Crystal, Space group, Functional, ΔEf [eV atom⁻¹]
BaH₂S₄, P2₁, rev-vdW-DF2, -0.70